We ran r2SCAN+rVV10 on the band of the O-H stretch of hydrogen-bonded OH bonded to Si (one mode per cell) at the reacting site after the step O-HfCl3* + MeOH → O-HfCl2(OMe)* + HCl (earlier: HfCl4 binds at O-H and loses Cl as HCl) on α-cristobalite SiO2(101) with 4.9 single silanols per nm² (1.6 nm² cell) (remark: not checked against measurements; the product may have lower forms) and found that its infrared intensity (per cell, field normal to the surface) is 160 km/mol. When the aqueous equilibrium [Au(C3H3O4)(OH)(H2O)2]⁺ ⇌ [Au(C3H2O4)(OH)(H2O)] + H2O + H⁺ (ligand, in any protonation state: malonate) is calculated with ωB97M-V/SMD//B3LYP-D4 with 12 explicit outer waters plus a DLPNO-CCSD(T) correction found without them (remark: the same calculation in ωB97M-V/SMD missed its lab check; the method's mean absolute error on like measurements is 1.9 log units), the pKa at 25 °C is 0.2. We ran RPBE ΔSCF on r2SCAN+rVV10 geometries on a surface Al atom (bonded to 7 Al, and to Si of the adsorbate; 0.3 Å above the adsorbate-free surface's top heavy atom) beside the adsorbed product of the step SiHMe3 → SiMe3* + H* on bare Al(111) (coverage 0.91 per nm²) (remark: its lab check passed, but had no case like this; the product may have lower forms) and found that its core-level Al 2p3/2 binding energy (from the Fermi level, calibrated to one measured line) is 72.63 eV and its core-level Al 2p3/2 binding-energy shift (relative to the substrate's own line) is -0.01 eV. When the reaction H2O(g) → OH* + H* (dissociative adsorption) at two atoms of one trimer (bare As and bare As) on InAs (111)B (clean, 2x2 reconstruction) (cell cross-section 1.92 nm² parallel to the surface) is calculated with RPBE//r2SCAN+rVV10 (remark: r2SCAN+rVV10 missed its lab check on barriers), the activation barrier (from the adsorbed state) is 1.35 eV, the transition-state energy (relative to the separated reactants) is 1.45 eV, the reverse barrier is 0.62 eV and the overall barrier (largest rise from any state to a later one) is 1.45 eV. When a ruthenium atom occupying a zirconium lattice site (RuZr) in monoclinic zirconium dioxide (charge 0, spin 1, about C1 symmetry, nucleus: Zr with 7 O at 2.06 to 2.30 Å, 3.34 Å from the atom with the most spin) is calculated with PBEsol on HSE06 geometries (remark: hardly checked against measurements for such a metal; the isotropic part is numerically unsure by about 3 MHz; the isotropic part lacks core polarization), the isotropic ⁹¹Zr hyperfine coupling a is -8.51 MHz. We ran HSE06 on r2SCAN geometries on a Ga atom (neighbours O at 1.77, 1.80 and 1.83 Å; nearest metal Ga at 3.09 Å; 1.73 Å from the defect) at an O vacancy (charge +1; the missing O was bonded to 2 Ga and 1 Zn; nearest metals Ga at 1.7 Å, Ga at 1.7 Å, Zn at 2.1 Å, Zn at 3.6 Å and Zn at 3.8 Å) in amorphous gallium zinc oxide with an atomic Ga:Zn ratio of 2:1 (remark: a learned potential made the glass; this form is never the stable one in HSE06) and found that its net s spin on the atom (in its PAW sphere) is 0.019 electrons, its net p spin on the atom (in its PAW sphere) is 0.047 electrons and its net d spin on the atom (in its PAW sphere) is 0.014 electrons. We ran HSE06 on r2SCAN geometries on an O atom (bonded to 2 In and 2 Zn; 2.77 Å from the defect) at interstitial H (charge +1; as a hydroxyl; nearest metals Zn at 2.4 Å, Zn at 2.5 Å, In at 2.7 Å, In at 2.7 Å and Zn at 3.0 Å) in amorphous In-Zn oxide (In:Zn = 1:2) (remark: such values missed their lab check; a learned potential made the glass) and found that its quadrupole coupling C_Q of ¹⁷O is -3.86 MHz. When Mn at the Σ13 (510)[001] symmetric tilt grain boundary in bcc Mo (one solute atom per 0.76 nm²) is calculated with GGA-PBEsol (remark: only its sign in r2SCAN was checked against measurements), the Rice-Wang change in the work of separation per solute atom (negative if embrittling) (solute at its most stable site on either fracture surface) is -0.17 eV. When Re at the Σ9 (114)[1-10] symmetric tilt grain boundary in bcc W (substituting for W 3.5 Å from the boundary plane, one solute atom per 0.85 nm²) is calculated with r²SCAN (remark: this method missed its lab check), the segregation energy from a substitutional site in bulk W (negative if bound) is -0.25 eV. When Ta on Hf's site next to interstitial H in monoclinic HfO2 (P21/c) (charge +1, spin 1/2, about C1 symmetry, nucleus: Hf with 7 O at 2.04 to 2.24 Å, 3.53 Å from the atom with the most spin) is calculated with PBEsol on HSE06 geometries (remark: hardly checked against measurements for such a metal; this charge is never the stable one; the isotropic part lacks core polarization), the isotropic ¹⁷⁷Hf hyperfine coupling a is 13.6 MHz and the axial ¹⁷⁷Hf hyperfine coupling b (A∥ = a + 2b) is -0.47 MHz. When the reaction HCOOH* → HCO* + OH* on Ir(111) precovered with 1.9 hfac per nm² (1.61 nm² cell, hfac: hexafluoroacetylacetonate) is calculated with rev-vdW-DF2 (remark: not checked against measurements; the layer rearranges into a higher form than its reference, and a lower one may exist), the reaction energy (each species adsorbed separately) is 0.11 eV. We ran LAK on r2SCAN geometries on an O atom (bonded to 2 In and 2 Zn at 1.99 to 2.18 Å) (the higher in coupling of 2 such) in amorphous multicomponent oxide with In, Ga and Zn cations in a mole ratio of 2:1:3 (quenched, defect-free, sample ID 4) (remark: such values missed their lab check; a learned potential made the glass) and found that its quadrupole coupling C_Q of ¹⁷O is 2.93 MHz. When a phosphorus atom occupying a magnesium lattice site (PMg) in Mg3CdTe4 (P-43m, #215) (alloy with ordered site occupancies) is calculated with HSE, the highest stable charge is 2 e. When the lithium-titanium pair (LiMg–TiMg) in magnesium oxide (MgO) (Fm-3m, #225) (energetically preferred configuration in each charge state) is calculated with HSE (remark: not checked against measurements), the transition level above valence band (+1/0) is 3.53 eV, the pressure coefficient of the transition level's height above the valence band (+1/0) is 5 meV/GPa and the pressure coefficient of the transition level's depth below the conduction band (+1/0) is 60 meV/GPa. We ran RPBE on Cu diffusion along the Σ5(310)[001] STGB in fcc Rh (remark: the same calculation in r2SCAN missed its lab check; may depend on the cell's width) and found that its migration barrier of the Cu interstitial or interstitialcy (along [001]) is 1.41 eV and its migration barrier of the Cu interstitial or interstitialcy (along [1-30]) is 0.83 eV. When the magnesium-tin pair (MgZn–SnZn) in wurtzite zinc oxide (charge +1, spin 1/2, about Cs symmetry, nucleus: O with 1 Mg at 2.02 Å, 1 Sn at 2.02 Å and 2 Zn at 2.05 Å, 2.02 Å from the atom with the most spin) is calculated with HSE (remark: probably depends on the cell's size), the isotropic ¹⁷O hyperfine coupling a is -135 MHz, the axial ¹⁷O hyperfine coupling b (A∥ = a + 2b) is -10.7 MHz, the quadrupole coupling eQVzz/h of ¹⁷O is -3.16 MHz, the field-gradient asymmetry η is 0.72, the net spin on the atom (in its Voronoi cell) is 0.080 electrons and the net s spin on the atom (in its PAW sphere) is 0.015 electrons. When interstitial oxygen (O_i) in bixbyite yttria (spin-polarized, total moment 0 μB at charge state 0 and 1 μB at charge state -1, not the lowest-energy structure but a metastable one at charge state 0) is calculated with HISS (remark: one charge is never the lowest (negative U); this method missed its lab check), the transition level above valence band (0/-1) is 2.92 eV and the transition level below conduction band (0/-1) is 3.50 eV. We ran RPBE on a single S atom adsorbed on Ti(0001) (remark: not checked against measurements) and found that its adsorption energy from the free atom (negative if bound) is -6.167 eV. When a substrate-free layer, 1.13 nm thick, parallel to the (111) plane of platinum (Pt) (Fm-3m, #225) (5 layers of atoms, upper face decorated with ordered oxygen adatoms (7.5 nm⁻²), J ∥ [1-21], T = 300 K) is calculated with RPBE on rescaled PBEsol geometries (remark: not checked against measurements), the ballistic conductance per width is 17.0 G₀/nm, the ballistic conductance per cross-sectional area is 1.14 ×10¹⁵ S/m², the ratio to the bulk's ballistic conductance per area is 0.559, the ratio to the bulk's conductivity (at the same constant relaxation time) is 0.352 and the ratio to the clean film's ballistic conductance (along the same crystal direction) is 0.649. We ran optB88-vdW//rev-vdW-DF2 on the reaction SiHCl3* → SiCl3* + H* on Si-terminated Mo3Si(110) precovered with 3.0 CO per nm² (1.35 nm² of surface per periodic cell) (remark: the same calculation in rev-vdW-DF2 missed its lab check on clean surfaces' barriers; any barrier to entering the layer is left out) and found that its energy of the transition state relative to the gas-phase reactant is -0.52 eV. When N diffusion along the Σ5(210)[001] STGB in fcc Au is calculated with GGA-PBEsol (remark: the same calculation in r2SCAN missed its lab check), the migration barrier of the interstitial N (along [001]) is 0.45 eV. We ran DD-RSH-CAM on a silver atom occupying a gallium lattice site (AgGa) in cubic gallium phosphide and found that its distance from the Ag atom to its nearest neighbour, P (charge 0) is 2.41 Å, its displacement of the Ag atom from the lattice site (charge 0) is 0.05 Å, its distance from the Ag atom to its nearest neighbour, P (charge -1) is 2.41 Å, its displacement of the Ag atom from the lattice site (charge -1) is 0.02 Å, its distance from the Ag atom to its nearest neighbour, P (charge -2) is 2.39 Å and its displacement of the Ag atom from the lattice site (charge -2) is 0.04 Å. When a scandium atom occupying a bismuth lattice site (ScBi) in alpha-bismuth telluride is calculated with DD-RSH-CAM (remark: this method missed its lab check), the only stable charge is 0.00 e. We ran r²SCAN on Ag dissolved in OsAl (Pm-3m, #221) (chemical-potential range limited by precipitation of the pure elements or by vacancies forming spontaneously, without other compounds as competing phases) (remark: this method missed its lab check; this route is in doubt) and found that its equilibrium activation energy of diffusion by Os vacancies, from its most stable site (Os-rich) is 4.26 eV, its equilibrium activation energy of diffusion by Al vacancies, from its most stable site (Os-rich) is 7.16 eV, its equilibrium activation energy of diffusion by Os vacancies, from its most stable site (Al-rich) is 3.38 eV and its equilibrium activation energy of diffusion by Al vacancies, from its most stable site (Al-rich) is 9.81 eV.